compound, symmetry, system, theory, remark, result, observed
monoclinic VP₂O₇, C2/c, -, HSE06 hybrid DFT, doubtful, calculated largest Eg near the Fermi energy 4.109 eV, -
trigonal CaMg₂S₃, P-3m1, "neutral calcium vacancy (V_Ca), simulation box of 24 atoms", DFT (PBEsol), "doubtful: the moment doesn't fit the electron count, so bands are partly filled on this k-mesh", calculated largest Eg near the Fermi energy 2.790 eV; calculated gap between the highest occupied and lowest unoccupied levels 0.000 eV, -
cubic Hf₂C, Fd-3m, "titanium at the hafnium position (Ti_Hf), on 1 of 32 sublattice sites", r2SCAN0, -, calculated largest Eg near the Fermi energy 0.921 eV; calculated gap between the highest occupied and lowest unoccupied levels 0.921 eV, -
tetragonal CsFeF₄, P4/nmm, -, HSE06 hybrid DFT, not the ground state, calculated largest Eg near the Fermi energy 3.595 eV; calculated gap between the highest occupied and lowest unoccupied levels 3.595 eV; largest local spin magnetic moment μ_spin 4.050 μ_B, -
cubic LiZrNiIn, F-43m, "neutral nickel vacancy (V_Ni), simulation box of 32 atoms", r2SCAN meta-GGA, -, calculated largest Eg near the Fermi energy 0.409 eV; calculated gap between the highest occupied and lowest unoccupied levels 0.409 eV, -
triclinic ZnGa₂SSe₃, P1, "gold at the zinc position (Au_Zn), on 1 of 5 sublattice sites", r2SCAN-L, -, calculated largest Eg near the Fermi energy 1.564 eV; calculated gap between the highest occupied and lowest unoccupied levels 0.000 eV, -
trigonal MgZn₂Se₂Te, P3m1, "neutral tellurium vacancy (V_Te) (next to 3 Mg and 1 Zn), simulation box of 48 atoms", HSE06 hybrid DFT, -, calculated largest Eg near the Fermi energy 1.190 eV; calculated gap between the highest occupied and lowest unoccupied levels 1.190 eV, -
monoclinic CdInGaO₄, Cm, "silver at the cadmium position (Ag_Cd), on 1 of 4 sublattice sites", HISS, -, calculated largest Eg near the Fermi energy 2.597 eV; calculated gap between the highest occupied and lowest unoccupied levels 2.597 eV; net spin magnetization integrated over the cell 1 μ_B; largest local spin magnetic moment μ_spin 0.586 μ_B, -
HCrO2, Cc, -, DSH, -, calculated largest Eg near the Fermi energy 6.215 eV; calculated gap between the highest occupied and lowest unoccupied levels 6.215 eV; largest local spin magnetic moment μ_spin 2.646 μ_B, "HCrO2 (phase not stated): optical gap = 3.0 eV (n-type inner layer of passive film on Cr, pH 8.5 buffer, photocurrent spectroscopy)"
trigonal Sn₄PtS₉Se, P3m1, "neutral tin-on-sulfur antisite (Sn_S) (site 5 of 9), simulation box of 45 atoms", HISS, -, calculated largest Eg near the Fermi energy 0.520 eV; calculated gap between the highest occupied and lowest unoccupied levels 0.520 eV, -
BaCuSbSe3, P-1, "Mg substituting for Sb, 1 in 6", r2SCAN meta-GGA, -, calculated largest Eg near the Fermi energy 1.011 eV; calculated gap between the highest occupied and lowest unoccupied levels 0.000 eV, -
monoclinic Cd₃Zn₅Se₄Te₄, Cm, "gold at the cadmium position (Au_Cd) (site 1 of 3), on 1 of 9 sublattice sites", HSE06 hybrid DFT, "doubtful: the run may have ended in a false, metastable or unconverged electronic or spin state", calculated largest Eg near the Fermi energy 0.580 eV; calculated gap between the highest occupied and lowest unoccupied levels 0.000 eV; net spin magnetization integrated over the cell 0.000 μ_B; largest local spin magnetic moment μ_spin 0.000 μ_B, -
BaPbOsO6, P312, -, GW (G0W0 from r2SCAN), -, calculated largest Eg near the Fermi energy 1.211 eV; calculated gap between the highest occupied and lowest unoccupied levels 1.211 eV, -
In6GaAs7, Cm, -, HSE06 hybrid DFT, -, calculated largest Eg near the Fermi energy 0.333 eV; calculated gap between the highest occupied and lowest unoccupied levels 0.333 eV, -
Ga5P4Sb, R3m, "Si substituting for P (site 2 of 4), 1 in 16", r2SCAN meta-GGA, "doubtful: the moment doesn't fit the electron count, so bands are partly filled on this k-mesh", calculated largest Eg near the Fermi energy 0.384 eV; calculated gap between the highest occupied and lowest unoccupied levels 0.000 eV, -
orthorhombic Ag₂TeS₂Se, Cmc2₁, -, HSE06 hybrid DFT, -, calculated largest Eg near the Fermi energy 2.180 eV; calculated gap between the highest occupied and lowest unoccupied levels 2.180 eV, -
orthorhombic MgSe, Pmmn, "silver at the magnesium position (Ag_Mg) (site 2 of 2), on 1 of 24 sublattice sites", r2SCAN meta-GGA, -, calculated largest Eg near the Fermi energy 2.486 eV; calculated gap between the highest occupied and lowest unoccupied levels 0.308 eV, "undoped MgSe (zinc blende, F-43m): band gap = 4.05 eV (300 K)"
monoclinic Ge₇S₃Se₂Te₂, Cm, "neutral selenium-on-tellurium antisite (Se_Te) (site 2 of 2), simulation box of 42 atoms", evGW0@r2SCAN, doubtful, calculated largest Eg near the Fermi energy 0.243 eV; calculated gap between the highest occupied and lowest unoccupied levels 0.243 eV, -
rhombohedral GaSb, R-3m, "neutral gallium-on-antimony antisite (Ga_Sb), simulation box of 28 atoms", HSE06 hybrid DFT, -, calculated largest Eg near the Fermi energy 0.349 eV; calculated gap between the highest occupied and lowest unoccupied levels 0.000 eV, undoped GaSb (F-43m): band gap = 0.67 eV (direct)
tetragonal InGa₅P₆, P-4m2, -, DFT (PBEsol), -, calculated largest Eg near the Fermi energy 1.364 eV; calculated gap between the highest occupied and lowest unoccupied levels 1.364 eV, -
layered LiNbO₂, -, -, LDA+SOC, -, calculated largest Eg near the Fermi energy 1.547 eV; calculated gap between the highest occupied and lowest unoccupied levels 1.547 eV, -
triclinic HgZn₆Te₇, P1, "iodine at the tellurium position (I_Te) (site 1 of 7), on 1 of 14 sublattice sites", mBEEF, -, calculated largest Eg near the Fermi energy 1.213 eV; calculated gap between the highest occupied and lowest unoccupied levels 0.000 eV, -
Fr2PtTe2, Immm, -, MS-PBEl, -, calculated largest Eg near the Fermi energy 1.021 eV; calculated gap between the highest occupied and lowest unoccupied levels 1.021 eV, -
cubic SrCa₃O₄, Pm-3m, "barium at the strontium position (Ba_Sr), on 1 of 8 sublattice sites", HSE06 hybrid DFT, -, calculated largest Eg near the Fermi energy 4.571 eV; calculated gap between the highest occupied and lowest unoccupied levels 4.571 eV, -
rhombohedral CaB₂GeO₆, R-3, "lead at the germanium position (Pb_Ge), on 1 of 4 sublattice sites", DFT (PBEsol), -, calculated largest Eg near the Fermi energy 3.067 eV; calculated gap between the highest occupied and lowest unoccupied levels 3.067 eV, -
Mg2ZrSnO6, R3, "neutral Mg vacancy (site 2 of 2), 40-atom cell", DFT (PBEsol), -, calculated largest Eg near the Fermi energy 3.793 eV; calculated gap between the highest occupied and lowest unoccupied levels 0.139 eV, -
monoclinic Pb₄S₃Se, P2/m, "neutral selenium-on-sulfur antisite (Se_S) (site 2 of 3), simulation box of 32 atoms", SCAN+rVV10, -, calculated largest Eg near the Fermi energy 0.494 eV; calculated gap between the highest occupied and lowest unoccupied levels 0.494 eV, -
orthorhombic Hf₂TiVO₈, Pmmm, -, r2SCAN+rVV10, -, calculated largest Eg near the Fermi energy 0.645 eV; calculated gap between the highest occupied and lowest unoccupied levels 0.271 eV, -
monoclinic In₂Ga₂P₃As, Pm, -, HISS, -, calculated largest Eg near the Fermi energy 1.742 eV; calculated gap between the highest occupied and lowest unoccupied levels 1.742 eV, -
monoclinic Ag₂CO₃, P2₁/m, "lutetium at the silver position (Lu_Ag), 12.5% Lu-doped", DD-r2SCANH, -, calculated largest Eg near the Fermi energy 2.175 eV; calculated gap between the highest occupied and lowest unoccupied levels 2.175 eV, "undoped Ag2CO3 (monoclinic, P21/m): band gap = 2.5 eV"
monoclinic Ga₈As₇Sb, Pm, -, DD-r2SCANH, -, calculated largest Eg near the Fermi energy 0.949 eV; calculated gap between the highest occupied and lowest unoccupied levels 0.949 eV, -
tetragonal CsNa₂SbSe₄, I-42m, -, B3PW91, -, calculated largest Eg near the Fermi energy 3.034 eV; calculated gap between the highest occupied and lowest unoccupied levels 3.034 eV, -